Calculated properties

According to DFT (PBEsol), TiSiO₄ (space group Pnc2) has a heat of formation of -2.89 eV atom⁻¹.
According to MACE-MPA-0 (machine-learned potential), Na₂AcBiSe₄ (space group P2/m) has a heat of formation of -1.24 eV atom⁻¹.
According to PET-OMat-S (machine-learned potential), RuPd₃ (space group Pm3̄m) has a heat of formation of 0.20 eV atom⁻¹.
At the DFT (PBEsol) level, K₂C₄N₄IBr (space group C2/m) shows a heat of formation of 0.09 eV atom⁻¹.
At the WC level, BaAuGe₃ (space group I4mm) (remark: doubtful: it includes the strain energy of another functional's geometry) shows a heat of formation of -0.52 eV atom⁻¹.
At the MS-PBEl level, Cd3PFI2 (space group Pm) shows a heat of formation of -0.67 eV atom⁻¹.
According to optB88-vdW, W2IrRh5 (space group Amm2) (remark: doubtful: it includes the strain energy of another functional's geometry) has a heat of formation of -0.29 eV atom⁻¹.
At the SevenNet-l3i5 (machine-learned potential) level, IrAg₂Co₃ (space group P2/m) shows a heat of formation of 0.35 eV atom⁻¹.
According to DFT (PBEsol), NaCu₂PSe₂S₂ (space group Fmm2) has a heat of formation of -0.41 eV atom⁻¹.
At the PET-OMAD-S (machine-learned potential) level, Ga₄BSb₅ (space group Imm2) shows a heat of formation of 0.03 eV atom⁻¹.
According to DFT (PBEsol), CoRh₂Pd (space group I4̄m2) has a heat of formation of 0.11 eV atom⁻¹.
Experimentally, Al2Cu (I4/mcm) has a formation enthalpy of -9.75 kcal/mol (298 K). At the DFT (r2SCAN) level, khatyrkite (Al₂Cu) shows a heat of formation of -0.16 eV atom⁻¹.
At the DFT-LDA level, MgZn4O5 (space group I4/m) (remark: doubtful: it includes the strain energy of another functional's geometry) shows a heat of formation of -1.80 eV atom⁻¹.
At the hybrid DFT (HSE06) level, RbNa₂Sc₃Se₆ (space group Cm) shows a heat of formation of -1.75 eV atom⁻¹.
According to DFT (r2SCAN), TiNbCAs (space group P63mc) has a heat of formation of -0.96 eV atom⁻¹.
According to MS1, ScTiMn₄ (space group F4̄3m) (remark: doubtful) has a heat of formation of -0.07 eV atom⁻¹.